Computed values

HSE06//r2SCAN+rVV10 gives the removal of one surface atom as GeCl(g) on Cl adsorbed on clean Ge(100)-p(2×2) with tilted dimers, 4.7 atoms/nm² (lateral cell area of 1.28 nm²) (remark: not checked against measurements; an upper bound) a removal energy of the most easily removed site found, with surface species providing any ligands of 4.49 eV.
harmonic transition-state theory on RPBE//rev-vdW-DF2 predicts that the reaction RuCl* → Ru* + Cl* on Ru(0001) has a log10 k_fwd (s⁻¹) at 200 °C of 4.1, a log10 k_fwd (s⁻¹) at 300 °C of 5.5, a log10 k_fwd (s⁻¹) at 400 °C of 6.5 and a log10(k_rev/s⁻¹) at 300 °C, per site at unit coverages of 8.0.
RPBE + dilute-defect thermodynamics predicts that interstitial Si in Mo5Si3 (I4/mcm) (remark: not checked against measurements) has an effective E_f of the defect in stoichiometric material at low T of 4.71 eV.
transition-state theory on HSE06-D3(BJ)//r2SCAN+rVV10 predicts that (1,3-cyclohexadiene)(p-cymene)ruthenium adsorbed on model SiOCH: methylated a-SiO2, 2.8 Si-CH3 nm⁻², 1.4 OH nm⁻² (lateral cell area: 1.45 nm²) (remark: not checked against measurements; one patch of a glass that a learned potential made; the slab may have a lower form) has an Arrhenius activation energy for molecular desorption (250 °C) of 0.90 eV, a log10 of the molecular desorption rate constant in s⁻¹ at 150 °C of 8.3, a log10 of the molecular desorption rate constant in s⁻¹ at 250 °C of 10.4, a log10 of the molecular desorption rate constant in s⁻¹ at 350 °C of 11.8 and a log10 of the molecular desorption rate constant in s⁻¹ at 450 °C of 12.7.
PBE0-D3(BJ)//ωB97X-D3(BJ) gives the electron-induced heterolysis PH2(NH2) → PH2⁺ + NH2⁻ in the gas phase (remark: not checked against measurements) a thermochemical threshold at 0 K of 12.58 eV.
DFT-HSE06 gives Cl(O) in monoclinic zirconium dioxide (P21/c) (charge +2, spin 1/2, on the O site with 3 Zr at a mean 2.09 Å, about C1 symmetry, nucleus: Zr with 7 O at 2.05 to 2.31 Å, 2.15 Å from the atom with the most spin) (remark: this charge is never the stable one) an e²qQ/h (⁹¹Zr) of -17.6 MHz, an asymmetry parameter of the electric-field-gradient (EFG) tensor of 0.49, a net spin within the atom's Voronoi cell of -0.013 electrons, a PAW-sphere s spin population of the atom of -0.002 electrons, an atomic p spin population ρp (PAW sphere) of -0.001 electrons and an atomic d spin population ρd (PAW sphere) of -0.010 electrons.
DFT-PBEsol predicts that interstitial C at the coincidence interface of tetragonal MoSi2(110) with β-Si3N4(0001) (solute coverage 1 atom per 0.53 nm², 3:1 coincidence cell, 29.9° rotation, Si3N4 strained 3.1% and 2.8%) (remark: the same calculation in r2SCAN missed its lab check; an idealized interface, with no sites tried inside the Si3N4; the fracture surfaces are metastable) has a Rice-Wang change in cleavage work per impurity atom (negative when embrittling), impurity left on the MoSi2 side of the cleaved interface of 0.80 eV.
rev-vdW-DF2 predicts that gaseous InBr3 (from the crystal with space group C2/m, 2 formula units per primitive cell) has a dipole moment magnitude of 0.00 D and a lowest harmonic frequency of 57 cm⁻¹.